DFT results

1. Ba$_{5}$Au$_{2}$Sn (I4/mcm): r²SCAN EFG V$_{zz}$ (Sn) -1.27 ×10²¹ V/m², asymmetry parameter η of the Sn EFG tensor 0.00
2. SrGeS$_{3}$ (C2/m): r2SCAN+rVV10 EFG V$_{zz}$ (Sr) 4.10 ×10²¹ V/m², asymmetry parameter η of the Sr EFG tensor 0.13, unsigned quadrupole coupling constant (QCC) of Sr 30.2 MHz, highest ν$_{NQR}$(Sr) 5.03 MHz, EFG V$_{zz}$ (Ge) 7.86 ×10²¹ V/m², asymmetry parameter η of the Ge EFG tensor 0.99
3. BaLaAg$_{5}$Al$_{5}$ (Pmmm): r²SCAN EFG V$_{zz}$ (Ba) 5.77 ×10²¹ V/m², asymmetry parameter η of the Ba EFG tensor 0.59, unsigned quadrupole coupling constant (QCC) of Ba 32.9 MHz, highest ν$_{NQR}$(Ba) 17.4 MHz, EFG V$_{zz}$ (La) -3.57 ×10²¹ V/m², asymmetry parameter η of the La EFG tensor 0.69
4. Hf$_{2}$Ni$_{9}$Sn (P4/mmm): r²SCAN EFG V$_{zz}$ (Hf) 1.85 ×10²¹ V/m², asymmetry parameter η of the Hf EFG tensor 0.00, unsigned quadrupole coupling constant (QCC) of Hf 150 MHz, highest ν$_{NQR}$(Hf) 32.2 MHz, EFG V$_{zz}$ (Sn) 1.03 ×10²¹ V/m², asymmetry parameter η of the Sn EFG tensor 0.00
5. Sr$_{2}$SiS$_{4}$ (Pnma): r2SCAN+rVV10 EFG V$_{zz}$ (Si) -0.56 ×10²¹ V/m², asymmetry parameter η of the Si EFG tensor 0.58
6. CaAl$_{2}$ (P6$_{3}$/mmc): r²SCAN EFG V$_{zz}$ (Ca) -0.20 ×10²¹ V/m², asymmetry parameter η of the Ca EFG tensor 0.00, unsigned quadrupole coupling constant (QCC) of Ca 0.192 MHz, highest ν$_{NQR}$(Ca) 0.041 MHz, EFG V$_{zz}$ (Al) 1.47 ×10²¹ V/m², asymmetry parameter η of the Al EFG tensor 0.00
7. La$_{9}$MgIn$_{2}$ (P4/mmm): r²SCAN EFG V$_{zz}$ (Mg) 0.09 ×10²¹ V/m², asymmetry parameter η of the Mg EFG tensor 0.00, unsigned quadrupole coupling constant (QCC) of Mg 0.431 MHz, highest ν$_{NQR}$(Mg) 0.129 MHz, EFG V$_{zz}$ (In) -0.04 ×10²¹ V/m²
8. wurtzite InBi: r2SCAN+rVV10 EFG V$_{zz}$ (In) 0.42 ×10²¹ V/m², asymmetry parameter η of the In EFG tensor 0.00, unsigned quadrupole coupling constant (QCC) of In 7.77 MHz, highest ν$_{NQR}$(In) 1.30 MHz, EFG V$_{zz}$ (Bi) 1.93 ×10²¹ V/m², asymmetry parameter η of the Bi EFG tensor 0.00
9. Cs3Sn2Br5Cl2 (I4/mmm): r2SCAN+rVV10 EFG V$_{zz}$ (Sn) -0.079 ×10²¹ V/m², asymmetry parameter η of the Sn EFG tensor 0.00, EFG V$_{zz}$ (Cl) 6.05 ×10²¹ V/m², asymmetry parameter η of the Cl EFG tensor 0.00, unsigned quadrupole coupling constant (QCC) of Cl 11.9 MHz, highest ν$_{NQR}$(Cl) 5.97 MHz
10. Rb3Pu2ZrSe6 (C2/m): r2SCAN+rVV10 EFG V$_{zz}$ (Zr) 0.97 ×10²¹ V/m², asymmetry parameter η of the Zr EFG tensor 0.10, unsigned quadrupole coupling constant (QCC) of Zr 4.12 MHz, highest ν$_{NQR}$(Zr) 1.23 MHz
11. SrCa$_{2}$SnS$_{4}$ (P2/m): r2SCAN+rVV10 EFG V$_{zz}$ (Sr) -1.26 ×10²¹ V/m², asymmetry parameter η of the Sr EFG tensor 0.17, unsigned quadrupole coupling constant (QCC) of Sr 9.27 MHz, highest ν$_{NQR}$(Sr) 1.54 MHz, EFG V$_{zz}$ (Sn) -0.31 ×10²¹ V/m², asymmetry parameter η of the Sn EFG tensor 0.89
12. Li$_{2}$BeCl$_{4}$ (I$\bar{4}$2m): r²SCAN EFG V$_{zz}$ (Li) 0.027 ×10²¹ V/m², asymmetry parameter η of the Li EFG tensor 0.00, unsigned quadrupole coupling constant (QCC) of Li 0.026 MHz, highest ν$_{NQR}$(Li) 0.013 MHz, EFG V$_{zz}$ (Be) 0.01 ×10²¹ V/m², asymmetry parameter η of the Be EFG tensor 0.00
13. Ag$_{2}$AuGa (P4/mmm): r²SCAN EFG V$_{zz}$ (Ag) -3.27 ×10²¹ V/m², asymmetry parameter η of the Ag EFG tensor 0.88
14. RhPTe (P2$_{1}$3): r²SCAN EFG V$_{zz}$ (Rh) -4.23 ×10²¹ V/m², asymmetry parameter η of the Rh EFG tensor 0.00, EFG V$_{zz}$ (P) 7.37 ×10²¹ V/m², asymmetry parameter η of the P EFG tensor 0.00, EFG V$_{zz}$ (Te) 22.8 ×10²¹ V/m², asymmetry parameter η of the Te EFG tensor 0.00
15. Ca$_{2}$Pd$_{6}$Ge (R$\bar{3}$m): r²SCAN EFG V$_{zz}$ (Ca) 0.74 ×10²¹ V/m², asymmetry parameter η of the Ca EFG tensor 0.00, unsigned quadrupole coupling constant (QCC) of Ca 0.727 MHz, highest ν$_{NQR}$(Ca) 0.156 MHz, EFG V$_{zz}$ (Pd) -8.56 ×10²¹ V/m², asymmetry parameter η of the Pd EFG tensor 0.00
16. La$_{2}$SiO$_{5}$ (P2$_{1}$/c): r²SCAN EFG V$_{zz}$ (Si) 2.60 ×10²¹ V/m², asymmetry parameter η of the Si EFG tensor 0.25
17. CuCr2Se4 (Fd-3m): r²SCAN EFG V$_{zz}$ (Cu) 0.00 ×10²¹ V/m², EFG V$_{zz}$ (Cr) -0.27 ×10²¹ V/m², asymmetry parameter η of the Cr EFG tensor 0.00, unsigned quadrupole coupling constant (QCC) of Cr 0.970 MHz, highest ν$_{NQR}$(Cr) 0.485 MHz, EFG V$_{zz}$ (Se) 1.99 ×10²¹ V/m²
18. AcCuGa$_{6}$ (P4/mmm): r²SCAN EFG V$_{zz}$ (Ac) 1.50 ×10²¹ V/m², asymmetry parameter η of the Ac EFG tensor 0.00, EFG V$_{zz}$ (Cu) 0.26 ×10²¹ V/m², asymmetry parameter η of the Cu EFG tensor 0.00, unsigned quadrupole coupling constant (QCC) of Cu 1.37 MHz, highest ν$_{NQR}$(Cu) 0.687 MHz
19. NpV2O6 (C2/m): r2SCAN+U EFG V$_{zz}$ (V) 3.15 ×10²¹ V/m², asymmetry parameter η of the V EFG tensor 0.14, unsigned quadrupole coupling constant (QCC) of V 3.96 MHz, highest ν$_{NQR}$(V) 0.848 MHz
20. ZrCoP (P6$_{3}$/mmc): r²SCAN EFG V$_{zz}$ (Zr) -0.34 ×10²¹ V/m², asymmetry parameter η of the Zr EFG tensor 0.00, unsigned quadrupole coupling constant (QCC) of Zr 1.46 MHz, highest ν$_{NQR}$(Zr) 0.438 MHz, EFG V$_{zz}$ (Co) 2.62 ×10²¹ V/m², asymmetry parameter η of the Co EFG tensor 0.00
21. ZrTiSbAs (P$\bar{6}$m2): r²SCAN EFG V$_{zz}$ (Zr) -1.74 ×10²¹ V/m², asymmetry parameter η of the Zr EFG tensor 0.00, unsigned quadrupole coupling constant (QCC) of Zr 7.39 MHz, highest ν$_{NQR}$(Zr) 2.22 MHz, EFG V$_{zz}$ (Ti) -1.49 ×10²¹ V/m², asymmetry parameter η of the Ti EFG tensor 0.00
22. Y$_{4}$Pd$_{12}$Si (Im$\bar{3}$m): r²SCAN EFG V$_{zz}$ (Y) -0.59 ×10²¹ V/m², asymmetry parameter η of the Y EFG tensor 0.00, EFG V$_{zz}$ (Si) 0.00 ×10²¹ V/m²
23. Sr6AgAu (P-31c): r²SCAN EFG V$_{zz}$ (Sr) -4.76 ×10²¹ V/m², asymmetry parameter η of the Sr EFG tensor 0.38, unsigned quadrupole coupling constant (QCC) of Sr 35.1 MHz, highest ν$_{NQR}$(Sr) 5.79 MHz, EFG V$_{zz}$ (Ag) 0.93 ×10²¹ V/m², asymmetry parameter η of the Ag EFG tensor 0.00
24. FeRh$_{4}$CuIn$_{2}$ (P4/mmm): r²SCAN EFG V$_{zz}$ (Fe) -0.66 ×10²¹ V/m², asymmetry parameter η of the Fe EFG tensor 0.00, EFG V$_{zz}$ (Rh) -1.76 ×10²¹ V/m², asymmetry parameter η of the Rh EFG tensor 0.76, EFG V$_{zz}$ (Cu) 0.00 ×10²¹ V/m²
25. Mg3MnTe4 (Pmn21): r2SCAN+rVV10 EFG V$_{zz}$ (Mn) 0.053 ×10²¹ V/m², asymmetry parameter η of the Mn EFG tensor 0.20, unsigned quadrupole coupling constant (QCC) of Mn 0.419 MHz, highest ν$_{NQR}$(Mn) 0.125 MHz
26. C$_{11}$H$_{10}$N$_{2}$O (Cc): r2SCAN+rVV10 EFG V$_{zz}$ (O) -14.1 ×10²¹ V/m², asymmetry parameter η of the O EFG tensor 0.28, unsigned quadrupole coupling constant (QCC) of O 8.74 MHz, highest ν$_{NQR}$(O) 2.58 MHz
27. SrPtZn$_{2}$Ga (Imm2): r²SCAN EFG V$_{zz}$ (Sr) -2.30 ×10²¹ V/m², asymmetry parameter η of the Sr EFG tensor 0.33, unsigned quadrupole coupling constant (QCC) of Sr 17.0 MHz, highest ν$_{NQR}$(Sr) 2.81 MHz, EFG V$_{zz}$ (Ga) -2.49 ×10²¹ V/m², asymmetry parameter η of the Ga EFG tensor 0.54
28. CaGeBi (Cmcm): r2SCAN+rVV10 EFG V$_{zz}$ (Ca) 0.84 ×10²¹ V/m², asymmetry parameter η of the Ca EFG tensor 0.85, unsigned quadrupole coupling constant (QCC) of Ca 0.831 MHz, highest ν$_{NQR}$(Ca) 0.164 MHz, EFG V$_{zz}$ (Ge) -11.7 ×10²¹ V/m², asymmetry parameter η of the Ge EFG tensor 0.82
29. Pd4AgAl (P4/mmm): r²SCAN EFG V$_{zz}$ (Ag) -1.48 ×10²¹ V/m², asymmetry parameter η of the Ag EFG tensor 0.00, EFG V$_{zz}$ (Al) -0.44 ×10²¹ V/m², asymmetry parameter η of the Al EFG tensor 0.00, unsigned quadrupole coupling constant (QCC) of Al 1.57 MHz, highest ν$_{NQR}$(Al) 0.472 MHz
30. Ag$_{3}$Br$_{2}$F (Cmc2$_{1}$): r²SCAN EFG V$_{zz}$ (Br) -7.24 ×10²¹ V/m², asymmetry parameter η of the Br EFG tensor 0.95, unsigned quadrupole coupling constant (QCC) of Br 54.1 MHz, highest ν$_{NQR}$(Br) 30.8 MHz, EFG V$_{zz}$ (F) -1.59 ×10²¹ V/m², asymmetry parameter η of the F EFG tensor 0.13
31. V$_{5}$Sn (Cmmm): r²SCAN EFG V$_{zz}$ (Sn) 9.55 ×10²¹ V/m², asymmetry parameter η of the Sn EFG tensor 0.79
32. K$_{3}$Na$_{2}$AlF$_{9}$ (P$\bar{3}$m1): r²SCAN EFG V$_{zz}$ (Na) -0.34 ×10²¹ V/m², asymmetry parameter η of the Na EFG tensor 0.00, unsigned quadrupole coupling constant (QCC) of Na 0.848 MHz, highest ν$_{NQR}$(Na) 0.424 MHz, EFG V$_{zz}$ (Al) -0.01 ×10²¹ V/m²